Simulation summary

When Fe3TiTe4 (#215) is calculated with r²SCAN, the ρ_calc is 5.53 g/cm3, the energy relative to the most stable decomposition products is 112 meV atom⁻¹ and the cohesive energy is 3.73 eV atom⁻¹.

We ran r2SCAN+U on NaYFe2O4 (#12) and found that its E_f is -2.22 eV atom⁻¹.

We ran r²SCAN on GdPt (#141) and found that its bulk elastic modulus is 109 GPa.

We ran PBE on LuThPd2 (#38) and found that its E_f is -0.85 eV atom⁻¹.

When Na2IrSi3 (#194) is calculated with r²SCAN, the magnetization M is 0.00 μB per atom.

We ran PBEsol with Hubbard-I f levels on LiSmSn2 (#63) and found that its calculated band gap in the Hubbard-I approximation (zero or set by a 4f level) is 0.0 eV.

When HgCoO2 (#43) is calculated with r2SCAN+U, the calculated direct gap E_g^dir is 1.32 eV.

We ran PBE on DyAu2Ga (#14) and found that its bulk elastic modulus is 98 GPa.

When CoTcO3 (#148) is calculated with r²SCAN, the volume is 10.5 A^3/atom.

When LiNiF3 (#148) is calculated with r2SCAN+U, the calculated band gap E_g is 5.31 eV.

We ran r²SCAN on Tl4WO5 (I-4) and found that its volume is 24.6 A^3/atom.

We ran r²SCAN on LiSrAs (#62) and found that its ρ_calc is 4.04 g/cm3, its energy relative to the most stable decomposition products is -69 meV atom⁻¹ and its cohesive energy is 3.29 eV atom⁻¹.

When Li5Sn2 (R-3m) is calculated with r²SCAN, the magnetization M is 0.00 μB per atom.

When LaIr3Ge2 (#191) is calculated with r²SCAN, the volume is 17.8 A^3/atom.

We ran r²SCAN on Mn2PbAs2 (#139) and found that its magnetization M is 0.00 μB per atom.

When GdTe2 (#57) is calculated with r²SCAN, the volume is 32.2 A^3/atom.